crystal; space group; case; method; result; observed
hcp cadmium; P63/mmc; -; PBEsol; "density of states within about 0.2 eV of the Fermi level 0.261 states/eV per atom; mean Fermi velocity 12.87 10⁵ m/s"; -
MoGeSi; Cmmm; ε_[001] = -1.2%, uniaxial; PBE; "density of states within about 0.2 eV of the Fermi level 0.154 states/eV per atom; energy relative to the unstrained cell 2.621 meV/atom; uniaxial stress, positive in tension -4.719 GPa"; -
MgCu2; Fd-3m; at 5 GPa; PBE; density of states within about 0.2 eV of the Fermi level 0.406 states/eV per atom; -
BiIn2CaP; P63mc; -; PBE; density of states within about 0.2 eV of the Fermi level 0.105 states/eV per atom; -
V2CO; P4/mmm; using the V2CN cell parameters; RPBE; "density of states within about 0.2 eV of the Fermi level 0.782 states/eV per atom; mean Fermi velocity 3.223 10⁵ m/s; spin polarisation near the Fermi level 15.15 %; largest spin moment on one atom 1.123 μB"; -
antifluorite dirhodium phosphide; -; -; PBEsol; "density of states within about 0.2 eV of the Fermi level 0.309 states/eV per atom; mean Fermi velocity 8.785 10⁵ m/s; Drude plasma energy (mean over directions) 6.770 eV; resistivity times mean free path, ρλ (mean over directions) 9.635 10⁻¹⁶ Ω m²"; -
CdSnSe2; P4/mmm; -; PBEsol; "density of states within about 0.2 eV of the Fermi level 0.193 states/eV per atom; mean Fermi velocity 7.414 10⁵ m/s"; -
Nb2TiHfN4; P2/m; biaxially strained by +0.75% in the (001) plane; r2SCAN; "density of states within about 0.2 eV of the Fermi level 0.397 states/eV per atom; energy relative to the unstrained cell 1.701 meV/atom; mean in-plane stress, positive in tension 3.508 GPa"; -
RuPbSr2O6; I4/m; -; PBEsol; "density of states within about 0.2 eV of the Fermi level 0.188 states/eV per atom; spin polarisation near the Fermi level -10.85 %; largest spin moment on one atom 1.317 μB"; -
VZrSi2; Immm; using the TiVSi2 cell parameters; r2SCAN; "density of states within about 0.2 eV of the Fermi level 0.537 states/eV per atom; mean Fermi velocity 5.233 10⁵ m/s"; -
bcc iron; -; P = 8 GPa; RPBE; "density of states within about 0.2 eV of the Fermi level 0.950 states/eV per atom; mean Fermi velocity 3.981 10⁵ m/s; spin polarisation near the Fermi level 46.24 %; largest spin moment on one atom 2.203 μB; Drude plasma energy (mean over directions) 6.723 eV; resistivity times mean free path, ρλ (mean over directions) 5.426 10⁻¹⁶ Ω m²"; "Fe (Im-3m) at ambient pressure: plasma energy = 3.94 eV (from infrared Drude fit, optical); Fe (α, Im-3m) at ambient pressure: ordered moment = 2.175 μB (for Fe, 300 K, spin moment)"
boron nitride; P-6m2; -; rev-vdW-DF2; "density of states within about 0.2 eV of the Fermi level 0.218 states/eV per atom; mean Fermi velocity 8.618 10⁵ m/s; energy relative to the P63/mmc structure 2533 meV/atom"; -
NbTaO4; Cmmm; P = 10 GPa; TPSS; density of states within about 0.2 eV of the Fermi level 0.451 states/eV per atom; -
Cd2NF; P-3m1; -; r2SCAN+rVV10; "density of states within about 0.2 eV of the Fermi level 0.183 states/eV per atom; mean Fermi velocity 2.087 10⁵ m/s"; -
calcium copper oxychloride; I4/mmm; biaxially strained by +1% in the (001) plane; PBEsol+D3; density of states within about 0.2 eV of the Fermi level 0.127 states/eV per atom; -
Pt3Pd; P4/mmm; -; PBEsol; "density of states within about 0.2 eV of the Fermi level 1.777 states/eV per atom; mean Fermi velocity 3.284 10⁵ m/s; Drude plasma energy (mean over directions) 7.843 eV; Drude plasma energy (in the basal plane) 7.952 eV; Drude plasma energy (along c) 7.619 eV; resistivity times mean free path, ρλ (mean over directions) 4.024 10⁻¹⁶ Ω m²"; -